Computed values

crystal & space group & system & theory & remark & result \\
\hline
monoclinic zirconia & - & pair made of a Ti dopant on a Zr site and a N dopant on an O site (TiZr–NO), charge +2, spin 1/2, on the O site with 3 Zr at a mean 2.09 Å, about C1 symmetry, nucleus: Zr with 7 O at 2.07 to 2.28 Å, 3.12 Å from the atom with the most spin & hybrid DFT (HSE06) & hardly checked against measurements for such a metal; the isotropic part lacks core polarization & b(⁹¹Zr) (axial hf coupling, A∥ = a + 2b) -1.98 MHz \\
heavily doped InGaZnO4 (R3m) in which 1.4×10²¹ lanthanum atoms per cm³ replace 11.1% of the zinc atoms & - & gallium and zinc occupying different crystal layers, neutral dopant superlattice, r2SCAN cell parameters of the undoped host, SOC excluded & TASK on r²SCAN geometries & not checked against measurements & Fermi energy EF above the conduction-band minimum (CBM) 1.223 eV \\
cubic gallium arsenide & - & pair made of a Ga monovacancy and a Si dopant on a Ga site (VGa–SiGa), charge -1, spin 1/2, about C1 symmetry, nucleus: As with 3 Ga at 2.42 to 2.46 Å, 3.6 Å from the atom with the most spin & PBEsol on HSE06 geometries & the isotropic part lacks core polarization; in a test radical the isotropic part was over 25% off the all-electron value & ⁷⁵As isotropic hyperfine coupling constant a_iso 172 MHz; ⁷⁵As dipolar hyperfine coupling A_dip (A∥ = A_iso + 2A_dip) 30.6 MHz \\
copper & Fm-3m & randomly distributed substitutional Zr on Cu sites, defect-to-lattice-site ratio 2.9:100, frozen ions, orientationally averaged & PBEsol + Kubo-Greenwood & - & ρ_res 30.0 uOhm cm; residual resistivity per unit defect concentration 10 μΩ cm per % of sites \\
hafnium oxide & Pca21 & pair made of a Si dopant on a Hf site and an Al dopant on a Hf site (SiHf–AlHf), charge 0, spin 1/2, about C1 symmetry, nucleus: O with 1 Al at 1.89 Å and 2 Hf at 2.07 to 2.20 Å, 2.38 Å from the atom with the most spin & PBEsol on HSE06 geometries & a lower, rearranged state exists; the electron may be partly the host's own & isotropic ¹⁷O HFCC -23.2 MHz; ¹⁷O anisotropic hfi parameter (A∥ − a)/2 -35.1 MHz; CQ(¹⁷O) -1.93 MHz; N↑ − N↓ in the atom's Voronoi cell 0.224 electrons \\
clean (101)-oriented anatase-type TiO2 surface & - & C atom (bonded to 3 H and N; one of 6 alike) of intact adsorbed SiH(NMe2)3, θ = 0.86 nm⁻² & PBEsol ΔSCF on r²SCAN+rVV10 geometries & not checked against measurements; at best metastable, as a reacted form is lower & C 1s core-level shift relative to C bonded to 3 H and N in gas-phase SiH(NMe2)3 -0.33 eV \\
surface reaction (CH3)2NNH2(ads) + O(ads) → CH3N(CH2)NH2(ads) + OH(ads) on Mo(110) bearing 10.7 preadsorbed O per nm² & - & 1.12 nm² of surface per periodic cell & optB88-vdW//rev-vdW-DF2 & the same calculation in rev-vdW-DF2 missed its lab check on clean surfaces' barriers; the layer rearranges into a higher form than its reference, and a lower one may exist; the layer has a lower arrangement that the search missed & activation energy relative to the separately adsorbed reactants 2.09 eV \\
adsorbate-free Ir(111) surface & - & ordered monolayer of the thiol C11H22S (R-SH → RS* + ½ H2, R = undec-10-enyl), grafting density 4.49 molecules/nm², 2 per simulation cell & rev-vdW-DF2 & not checked against measurements & work function of the bare surface 5.78 eV \\
pristine (110) surface of rutile SnO2 & - & ordered monolayer of the thiol C11H25NS (R-SH → RS* + H*, R = 11-aminoundecyl, H* on a surface anion), grafting density 2.33 molecules/nm², 1 per simulation cell & rev-vdW-DF2 & this kind of calculation missed its lab check; sensitive to the slab's thickness & z_max(molecules) − z_max(uncoated surface), excluding H atoms 7.1 Å \\
theta-alumina & C2/m & H at an interstitial site (H_i), total magnetic moment 0 μB for q = +1 and 1 μB for q = 0 & HISS + one-dimensional multiphonon theory with HSE06 coupling & one charge is never the lowest (negative U); the carrier changes its orbital on the way; such values missed their lab check badly, and real capture can be far faster & hole capture cross section by direct multiphonon emission at 300 K for the defect in charge state 0 1.4e-17 cm² \\
MgZnSe2 & P-4m2 & interstitial Ag, an ordered alloy, in the growth that favours it most, with chemical potentials relative to the elements of 0 eV for Ag & r²SCAN+rVV10 with HSE06 band edges & a lower state may be missing; the defect may not keep this charge in a larger cell; not checked against measurements & energy of formation for net charge +2 with the electron chemical potential at the VBM 0.52 eV \\
the reaction Ni(CH2CHCH2)(Cp)* → Ni(CH2CCH2)(Cp)* + H* on Ni-terminated δ-Ni2Si(100) (axes b < a < c) precovered with 1.9 CH2CHCH2 per nm² & - & 1.05 nm² cell & rev-vdW-DF2 & this method missed its lab check on clean surfaces' barriers; the layer rearranges into a higher form than its reference, and a lower one may exist; an adsorbate's ring lies on the surface, and has nearly left its metal; close to its periodic image, so may depend on the cell's size; DFT didn't follow the whole path & forward activation barrier from the adsorbed reactant 1.21 eV \\
Al(CH3)2 surface species on a Ni2Al3(10-11) slab with aluminum termination & - & - & RPBE//rev-vdW-DF2 & the same calculation in rev-vdW-DF2 missed its lab check & formation energy relative to Al(s), CH4(g) and H2(g) 0.97 eV \\
α-cristobalite SiO2(101) with 4.9 single silanols per nm² & - & band of the C-C stretch of CH2 bonded to two C (mixed with the bend of CH bonded to two C and Ir; rock of CH2 bonded to two C; the 3rd highest in wavenumber of 4 such; one mode per cell) at the reacting site after the step O-H* + Ir(EtCp)(cod) → O-Ir(cod)* + EtCpH (cod = 1,5-cyclooctadiene), 1.6 nm² cell & r²SCAN+rVV10 & not checked against measurements; the product may have lower forms & IR band intensity per simulation cell (electric field along the surface normal) 1.4 km/mol \\
aqueous conversion of [Ba(C2H7O7P2)(H2O)6]⁺ (dodecahedral, singlet, ligand bound by 2 phosphoryl O, protonated at alcohol O and phosphoryl O ×3) to [Ba(C2H7O7P2)(H2O)5]⁺ (dodecahedral, singlet, ligand bound by 1 alcohol OH and 2 phosphoryl O, protonated at coordinated alcohol O and phosphoryl O ×3) & - & balanced by liquid water; ligand, in any protonation state: 1-hydroxyethane-1,1-diphosphonate & LC-ωPBE-D3(BJ)/SMD//B3LYP-D4 with no outer waters & not checked against measurements & standard Gibbs energy change at 25 °C -1.0 kJ mol⁻¹ \\
the reaction SiHCH2CHCH2* → CH2CHCH2* + SiH* on Ni/Si-terminated NiSi(010) (axes b < a < c) & - & - & r²SCAN+rVV10//rev-vdW-DF2 & the same calculation in rev-vdW-DF2 missed its lab check & forward activation barrier from the adsorbed reactant 1.00 eV \\
amorphous In-Ga oxide (In:Ga = 2:1) & - & O atom (neighbours Ga at 1.88 Å (which has 4 O), In at 2.13 Å (5 O), In at 2.23 Å (5 O), In at 2.53 Å (6 O); 1.82 Å from the defect) at an O vacancy (charge +2; the missing O was bonded to 1 In and 2 Ga; nearest metals Ga at 2.1 Å, Ga at 2.2 Å, In at 2.3 Å, Ga at 3.2 Å and In at 3.5 Å), 1 eV broadening, energy scale calibrated to ZnO's measured peak & LAK with a full core hole on r²SCAN geometries & not checked against measurements; a learned potential made the glass & σ_peak (O K-edge absorption, 1st of 3 peaks) 1.53 Mb; σ_abs at O K-edge peak 2 of 3 0.68 Mb; O K-edge absorption cross section at the 3rd of 3 peaks 0.42 Mb \\
COOH adsorbate on Rh(211) precovered with acetylacetonate (acac) at an areal density of 1.7 nm⁻² & - & 1.78 nm² cell, acac: acetylacetonate & rev-vdW-DF2 & - & shortest O-Rh distance (adsorbate O, surface Rh) 2.15 Å; shortest C-Rh distance (adsorbate C, surface Rh) 1.96 Å; longest O-C bond length in the adsorbate 1.32 Å; O–H bond length in the adsorbate 1.01 Å \\
magnesium oxide & Fm-3m & C dopant on an O site (CO), total spin moment of 1 μB in the +3 charge state and 2 μB in the +2 charge state, with a metastable structure in the +2 charge state & r²SCAN + one-dimensional multiphonon theory with HSE06 coupling & it has rearranged away from the named sites; one charge is never the lowest (negative U); a lower electronic state was found; from an extrapolated curve; such values missed their lab check badly, and real capture can be far faster & electron capture cross section by direct multiphonon emission at 300 K for the defect in charge state +3 2.2e-14 cm² \\
a free-standing (101) film of 6 cation layers cut from tetragonal (P42/nmc) ZrO2 & - & indexed on a 3.6 × 3.6 × 5.2 Å cell, with 2 H2O taken up on each face, doped with 1 Ge for Zr per 45 Å² cell, dopants in the second cation layer & one-shot HSE06 on r²SCAN+rVV10 orbitals and geometries & not checked against measurements; sensitive to the arrangement of H; the k-mesh can miss a band edge & ionisation energy I for the face near the dopant sites 7.85 eV; IE (face away from the dopants) 7.60 eV; EA (surface nearest the dopants) 2.00 eV; electron affinity (E_vac − EC), far face 1.75 eV; calculated band-gap energy (counting any surface states) 5.85 eV \\
2H-MoTe2 (space group P63/mmc) with Se replacing 2.08% of the Te atoms (5.4×10²⁰ cm⁻³) & - & bulk layered compound, periodic impurities in the neutral charge state, lattice vectors from r2SCAN+rVV10 before doping, SOC off & TASK on r²SCAN+rVV10 geometries & the same calculation in HSE06 missed its lab check & calculated bandgap shift upon doping, measured between the host-like band edges 0.001 eV \\
RuTi & Pm-3m & Ni diffusing by the vacancy mechanism, Ti-site species + V_Ti pair, chemical-potential range cut off by elemental precipitation or spontaneous vacancies, stability against other compounds not imposed & PBEsol on r²SCAN geometries & the same calculation in r2SCAN missed its lab check; an upper bound; diffusion in real samples may be far faster & Ru-rich activation energy for diffusion via equilibrium vacancies 5.06 eV; Ti-rich activation energy for diffusion via equilibrium vacancies 6.57 eV \\
gas-phase dissociative electron attachment e⁻ + Cu(nacnac)(C2H4) → Cu(C2H4) + nacnac⁻ & - & nacnac: N,N'-dimethyl-2,4-pentanediiminato & ωB97M-V//ωB97X-D3(BJ) & not checked against measurements & thermodynamic threshold (T = 0 K) 2.87 eV \\
4H-silicon carbide & - & pair made of a C interstitial and a Ga dopant on a Si site (C_i–Ga_Si), 4H polytype, charge 0, spin 1/2, on the quasi-cubic site of Si, about Cs symmetry, nucleus: Ga with 5 C at 1.96 to 2.21 Å, part of the defect, 2.2 Å from the atom with the most spin & hybrid DFT (HSE06) & - & ⁶⁹Ga quadrupole coupling constant 66.8 MHz; asymmetry of the EFG tensor 0.03; N↑ − N↓ in the atom's Voronoi cell -0.001 electrons; s-orbital spin population in the atom's PAW sphere -0.001 electrons; local p-channel spin population (PAW-sphere projection) -0.003 electrons \\
β-Si3N4(0001) surface with 6.0 OH and 6.0 NH groups per nm² & - & C atom (bonded to 3 H and Al; one of 3 alike) of intact adsorbed AlMe3, θ = 0.67 nm⁻² & PBEsol ΔSCF on r²SCAN+rVV10 geometries & its lab check passed, but had no case like this; the surface is metastable, as it has a lower form & C 1s core ionization energy (relative to the vacuum level of the surface with no adsorbate, calibrated using one experimental peak) 288.55 eV \\
4-atom Nb cluster on the bare GaN(10-10) surface & - & most stable three-dimensional or standing geometry & r²SCAN+rVV10 & - & r_min(Nb-Nb) within the cluster 2.32 Å; shortest distance to a surface N atom 2.07 Å; Bader charge transfer from the cluster to the support (positive when the cluster loses electrons) 1.44 e; total Hirshfeld spin moment of the cluster 0.2 Bohr magnetons; E_adh, frozen free-cluster reference (positive = bound) 8.10 eV \\
gas-phase conversion of AlCl3 to Al(CH3CH2O)Cl2 via protonolysis by CH3CH2OH with release of HCl & - & - & collision-limit rate theory on ωB97M-V//ωB97X-D3(BJ) & this method missed its lab check on rates; no saddle was found, and the real rate may be far lower; the pair may be trapped as a complex & log10 per-collision reaction probability (upper bound, 100 °C, high-pressure limit) -2.1; log10 per-collision reaction probability (upper bound, 200 °C, high-pressure limit) -1.9; log10 per-collision reaction probability (upper bound, 300 °C, high-pressure limit) -1.7; log10 per-collision reaction probability (upper bound, 400 °C, high-pressure limit) -1.6 \\
reaction AlCpI* → AlI* + (Cp)* on Al-terminated NiAl(100) & - & - & harmonic transition-state theory on optB88-vdW//rev-vdW-DF2 & the same calculation in rev-vdW-DF2 missed its lab check on barriers; an adsorbate's ring lies on the surface, and has nearly left its metal; the barrier may be far too high, as the path may not begin at the reactant's lowest pose; further bonds break past the saddle & log10(kf/s⁻¹) at 200 °C 7.1; log10(kf/s⁻¹) at 300 °C 8.2; log10(kf/s⁻¹) at 400 °C 8.9 \\
am-Ga2O3 & - & O atom (neighbours Ga at 1.90 Å (which has 4 O), Ga at 1.90 Å (4 O), Ga at 1.98 Å (5 O)), no defects, quench #8, broadening = 1 eV, energy calibrated to expt. ZnO peak & r²SCAN with a full core hole & not checked against measurements; a learned potential made the glass & σ_peak (O K-edge absorption, 1st of 3 peaks) 1.22 Mb; σ_abs at O K-edge peak 2 of 3 0.92 Mb; O K-edge absorption cross section at the 3rd of 3 peaks 0.44 Mb \\
InGaZnO4 & P2/m & Tc on Ga's site, Ga and Zn ordered in rows, charge +1, spin 3/2, about Cs symmetry, nucleus: Tc with 5 O at 1.89 to 2.09 Å, part of the defect and with the most spin & DD-PBE0 on HSE06 geometries & - & N↑ − N↓ in the atom's Voronoi cell 2.333 electrons \\
CH2C_ad → CHC_ad + H_ad on the (010) facet of ScSi terminated by both Sc and Si (axis lengths c < a < b) & - & - & rev-vdW-DF2 & this method missed its lab check & forward activation barrier from the adsorbed reactant 0.89 eV \\
diamond-cubic germanium & - & Sn-vacancy complex (VGe–SnGe), ground-state configuration in each charge state & DFT (r2SCAN) & - & ε(2-/1-) − Ev 0.19 eV; rate of change with pressure of ET − EV for the (-1/-2) level 5 meV/GPa; d[EC − ε(-1/-2)]/dP 41 meV/GPa \\